| Compound | System | Functional | Remark | Result |
|---|---|---|---|---|
| Y-doped InGaZnO<sub>4</sub> (R3m, 25% of Zn sites substituted, 3.1×10²¹ cm⁻³) | layered Ga/Zn ordering, periodically repeated neutral impurities, r2SCAN lattice of the pure host crystal, spin-orbit coupling not included | LAK on r²SCAN geometries | not checked against measurements | Fermi level position above the CBM 1.893 eV |
| InGaZnO4 (R3m) with Ti on 6.25% of the Zn sites (7.7×10²⁰ cm⁻³) | crystal with Ga and Zn in separate layers, periodic array of neutral dopants, at the undoped r2SCAN lattice, no spin-orbit coupling | TASK on r²SCAN geometries | not checked against measurements | Fermi level relative to the conduction band minimum of the undoped host at the same electron concentration with a jellium background 1.341 eV |
| Ga-doped ZnO (P63mc, 2.08% of Zn sites substituted, 8.8×10²⁰ cm⁻³) | periodically doped with neutral impurities, r2SCAN cell parameters from before doping, excluding SOC | LAK on r²SCAN geometries | not checked against measurements | Fermi level relative to the conduction band minimum of the undoped host at the same electron concentration with a jellium background 1.026 eV |
| Si (Fd-3m) with As on 1.85% of the Si sites (9.2×10²⁰ cm⁻³) | periodic array of neutral dopants, at the undoped r2SCAN lattice, no spin-orbit coupling | HSE06 on r²SCAN geometries | not checked against measurements; the Fermi level is uncertain | Fermi level position above the CBM 0.269 eV |
| beta-Ga<sub>2</sub>O<sub>3</sub> (C2/m) containing 1.6×10²¹ chlorine atoms per cubic centimeter in place of 2.78% of its oxygen atoms | neutral dopant in a periodic supercell, site coordinated by 3 Ga (1 tetrahedral), undoped r2SCAN lattice parameters, C<sub>s</sub> site symmetry, without SOC | LAK on r²SCAN geometries | not checked against measurements | Fermi level position above the conduction band edge of the undoped host in the rigid-band approximation (RBA) at the same electron count 1.339 eV; rigid-band DOS at E<sub>F</sub> of the host at the same n-type carrier concentration 2.3e+21 per eV per cm³ |
| SnO2 (P42/mnm) with Nb on 6.25% of the Sn sites (1.7×10²¹ cm⁻³) | periodic array of neutral dopants, at the undoped r2SCAN lattice, no spin-orbit coupling | LAK on r²SCAN geometries | not checked against measurements; dopant states pin the Fermi level, so the carrier count is an estimate | Fermi level position above the CBM 0.319 eV |
| GaAs (F-43m) with S on 6.25% of the As sites (1.4×10²¹ cm⁻³) | periodic array of neutral dopants, at the undoped r2SCAN lattice, no spin-orbit coupling | r2SCAN meta-GGA | not checked against measurements | Fermi level position above the conduction band edge of the undoped host in the rigid-band approximation (RBA) at the same electron count 0.879 eV; rigid-band DOS at E<sub>F</sub> of the host at the same n-type carrier concentration 7.6e+21 per eV per cm³ |
| F-doped ZnO (P63mc, 1.39% of O sites substituted, 5.9×10²⁰ cm⁻³) | periodically doped with neutral impurities, r2SCAN cell parameters from before doping, excluding SOC | TASK on r²SCAN geometries | not checked against measurements | Fermi level position above the conduction band edge of the undoped host in the rigid-band approximation (RBA) at the same electron count 0.789 eV; rigid-band DOS at E<sub>F</sub> of the host at the same n-type carrier concentration 1.4e+21 per eV per cm³ |
| SiGe (F-43m) with Bi on 0.926% of the Si sites (2.2×10²⁰ cm⁻³) | ordered alloy, periodic array of neutral dopants, at the undoped r2SCAN lattice, no spin-orbit coupling | LAK on r²SCAN geometries | not checked against measurements; the Fermi level is uncertain | Fermi level position above the CBM 0.125 eV |
| InGaZnO4 (R3m) with Hf on 6.25% of the In sites (7.7×10²⁰ cm⁻³) | crystal with Ga and Zn in separate layers, periodic array of neutral dopants, at the undoped r2SCAN lattice, site symmetry 3m, no spin-orbit coupling | TASK on r²SCAN geometries | not checked against measurements; another form is close in energy, and other methods may prefer it | Fermi level position above the conduction band edge of the undoped host in the rigid-band approximation (RBA) at the same electron count 0.918 eV; rigid-band DOS at E<sub>F</sub> of the host at the same n-type carrier concentration 1.5e+21 per eV per cm³ |
| cubic In<sub>2</sub>O<sub>3</sub> (space group Ia-3) in which Hf replaces 3.12% of the In atoms (9.5×10²⁰ cm⁻³) | ordered neutral dopants, site CN = 6 (O neighbors), undoped-host lattice (r2SCAN), site sym. 2, w/o SOC | LAK on r²SCAN geometries | not checked against measurements; another form is close in energy, and other methods may prefer it | Fermi level position above the CBM 1.137 eV |
| ZnO (space group P63mc) doped with 2.6×10²¹ cm⁻³ Si (6.25% of the Zn sublattice) | periodically doped with neutral impurities, r2SCAN cell parameters from before doping, excluding SOC | HSE06 on r²SCAN geometries | not checked against measurements | Fermi level relative to the conduction band minimum of the undoped host at the same electron concentration with a jellium background 2.627 eV |
| Sb-doped 4H-SiC (P6₃mc, 1.0×10²¹ cm⁻³, 2.08% of Si sites substituted) | neutral dopant in a periodic supercell, hexagonal site with 4 C neighbors, undoped r2SCAN lattice parameters, 3m site symmetry, without SOC | HSE06 on r²SCAN geometries | not checked against measurements; another form is close in energy, and other methods may prefer it | Fermi level position above the CBM 0.336 eV |
| 3C-SiC (F-43m) with Te on 3.12% of the Si sites (1.5×10²¹ cm⁻³) | periodic array of neutral dopants, at the undoped r2SCAN lattice, site symmetry -43m, no spin-orbit coupling | TASK on r²SCAN geometries | not checked against measurements; another form is close in energy, and other methods may prefer it | Fermi level position above the CBM 0.974 eV |
| In2O3 (Ia-3) with H on 4.17% of the O sites (1.9×10²¹ cm⁻³) | periodic array of neutral dopants, at the undoped r2SCAN lattice, no spin-orbit coupling | r2SCAN meta-GGA | not checked against measurements; the Fermi level is uncertain | Fermi level position above the CBM 1.196 eV |
| ZnO (space group P63mc) doped with 1.2×10²¹ cm⁻³ Al (2.78% of the Zn sublattice) | periodically doped with neutral impurities, r2SCAN cell parameters from before doping, excluding SOC | r2SCAN meta-GGA | not checked against measurements | Fermi level relative to the conduction band minimum of the undoped host at the same electron concentration with a jellium background 1.222 eV |
| Si<sub>3</sub>Ge:Te (P-4m2, [Te] = 2.5×10²⁰ cm⁻³, 2.08% of Ge sites) | neutral dopants arranged periodically in an ordered alloy, fixed undoped r2SCAN cell, without spin-orbit interaction | r2SCAN meta-GGA | not checked against measurements | Fermi level position above the conduction band edge of the undoped host in the rigid-band approximation (RBA) at the same electron count 0.337 eV; rigid-band DOS at E<sub>F</sub> of the host at the same n-type carrier concentration 3.5e+21 per eV per cm³ |
| Ge (Fd-3m) with P on 0.463% of the Ge sites (2.0×10²⁰ cm⁻³) | periodic array of neutral dopants, at the undoped r2SCAN lattice, no spin-orbit coupling, conduction band edge taken at L | r2SCAN meta-GGA | not checked against measurements; the sampled k-points may miss some valleys | Fermi level position above the CBM 0.202 eV |
| As-doped Ge (Fd-3m, 8.1×10²⁰ cm⁻³, 1.85 at.% substitutional As) | periodic charge-neutral doping, pristine r2SCAN lattice constants, SOC not included, using the L-valley conduction band edge | LAK on r²SCAN geometries | not checked against measurements; the Fermi level is uncertain; the sampled k-points may miss some valleys | Fermi level position above the CBM 0.429 eV |
| ZnO (P63mc) with Zr on 2.08% of the Zn sites (8.8×10²⁰ cm⁻³) | periodic array of neutral dopants, at the undoped r2SCAN lattice, no spin-orbit coupling | LAK on r²SCAN geometries | not checked against measurements | Fermi level position above the CBM 1.405 eV |
| P-doped 3C-SiC (F-43m) with 6.25% of the C sites substituted (3.0×10²¹ cm⁻³) | periodically doped with neutral impurities, r2SCAN cell parameters from before doping, excluding SOC | r2SCAN meta-GGA | not checked against measurements | Fermi level position above the conduction band edge of the undoped host in the rigid-band approximation (RBA) at the same electron count 0.960 eV; rigid-band DOS at E<sub>F</sub> of the host at the same n-type carrier concentration 5.6e+21 per eV per cm³ |
| beta-Ga<sub>2</sub>O<sub>3</sub> (C2/m) containing 3.2×10²¹ chlorine atoms per cubic centimeter in place of 5.56% of its oxygen atoms | periodic array of neutral dopants, site beside 3 Ga (1 of them tetrahedral), at the undoped r2SCAN lattice, no spin-orbit coupling | r2SCAN meta-GGA | not checked against measurements | Fermi level relative to the conduction band minimum of the undoped host at the same electron concentration with a jellium background 1.909 eV |
| β-Ga2O3 (C2/m) with Hf on 8.33% of the Ga sites (3.2×10²¹ cm⁻³) | periodic array of neutral dopants, site beside 6 O, at the undoped r2SCAN lattice, no spin-orbit coupling | HSE06 on r²SCAN geometries | not checked against measurements | Fermi level position above the CBM 1.893 eV |
| In-doped ZnO (P63mc, 2.08% of Zn sites substituted, 8.8×10²⁰ cm⁻³) | periodically doped with neutral impurities, r2SCAN cell parameters from before doping, excluding SOC | r2SCAN meta-GGA | not checked against measurements | Fermi level position above the conduction band edge of the undoped host in the rigid-band approximation (RBA) at the same electron count 1.060 eV; rigid-band DOS at E<sub>F</sub> of the host at the same n-type carrier concentration 1.7e+21 per eV per cm³ |
| cubic SiC (3C, F-43m) doped with 4.5×10²⁰ cm⁻³ P (0.926% of the Si sites) | periodically doped with neutral impurities, r2SCAN cell parameters from before doping, excluding SOC | r2SCAN meta-GGA | not checked against measurements | Fermi level relative to the conduction band minimum of the undoped host at the same electron concentration with a jellium background 0.305 eV |
| β-Ga<sub>2</sub>O<sub>3</sub>:Ta (C2/m, [Ta] = 6.3×10²⁰ cm⁻³, on 1.67% of Ga sites) | periodic neutral impurity centers, 6 O in the first coordination shell, pristine r2SCAN lattice vectors, non-SOC calculation | LAK on r²SCAN geometries | not checked against measurements | Fermi level position above the conduction band edge of the undoped host in the rigid-band approximation (RBA) at the same electron count 0.820 eV; rigid-band DOS at E<sub>F</sub> of the host at the same n-type carrier concentration 1.4e+21 per eV per cm³ |
| P-doped 3C-SiC (F-43m) with 3.7% of the Si sites substituted (1.8×10²¹ cm⁻³) | periodically doped with neutral impurities, r2SCAN cell parameters from before doping, excluding SOC | HSE06 on r²SCAN geometries | not checked against measurements | Fermi level position above the conduction band edge of the undoped host in the rigid-band approximation (RBA) at the same electron count 0.728 eV; rigid-band DOS at E<sub>F</sub> of the host at the same n-type carrier concentration 4.2e+21 per eV per cm³ |
| cubic SiC (3C, F-43m) doped with 4.5×10²⁰ cm⁻³ Bi (0.926% of the C sites) | periodically doped with neutral impurities, r2SCAN cell parameters from before doping, excluding SOC | TASK on r²SCAN geometries | not checked against measurements; the Fermi level is uncertain | Fermi level position above the CBM 0.231 eV |
| β-Ga<sub>2</sub>O<sub>3</sub>:F (C2/m, [F] = 9.5×10²⁰ cm⁻³, on 1.67% of O sites) | neutral dopant in a periodic supercell, site coordinated by 3 Ga (1 tetrahedral), undoped r2SCAN lattice parameters, C<sub>s</sub> site symmetry, without SOC | r2SCAN meta-GGA | not checked against measurements; another form is close in energy, and other methods may prefer it | Fermi level position above the CBM 1.036 eV |
| R3m-structured InGaZnO<sub>4</sub> with 7.7×10²⁰ Al atoms per cubic centimeter in place of 6.25% of its Zn atoms | layered Ga/Zn ordering, periodically repeated neutral impurities, r2SCAN lattice of the pure host crystal, spin-orbit coupling not included | TASK on r²SCAN geometries | not checked against measurements | Fermi level position above the CBM 0.916 eV |
| Ia-3 phase of In<sub>2</sub>O<sub>3</sub> in which fluorine substitutes for 4.17% of the oxygen atoms (1.9×10²¹ dopants per cm³) | periodically doped with neutral impurities, r2SCAN cell parameters from before doping, excluding SOC | r2SCAN meta-GGA | not checked against measurements | Fermi level position above the CBM 1.688 eV |
| beta-Ga<sub>2</sub>O<sub>3</sub> (C2/m) containing 3.2×10²¹ cerium atoms per cubic centimeter in place of 8.33% of its gallium atoms | periodic neutral impurity centers, 6 O in the first coordination shell, pristine r2SCAN lattice vectors, non-SOC calculation | LAK on r²SCAN geometries | not checked against measurements; dopant states pin the Fermi level, so the carrier count is an estimate | Fermi level position above the CBM 0.437 eV |